low-density a-InGaZnO4 (ρ = 5.24 g/cm³), Zn atom (bonded to 4 O; 2.81 Å from the defect) at interstitial H (charge -1; as H on metal; nearest metals Ga at 1.6 Å, Zn at 2.4 Å, Zn at 2.4 Å, Zn at 2.8 Å and In at 3.0 Å) | r²SCAN (remark: not checked against measurements; a learned potential made the glass; usually not the lowest form at this charge; without the cell's charged background, about 0.2 eV higher per unit of positive charge; with the core hole its sign may differ) | initial-state Zn 1s binding-energy shift (relative to its element's mean in the defect-free film): 0.01 eV | initial-state Zn 1s binding-energy shift (relative to the same atom without the defect): -0.04 eV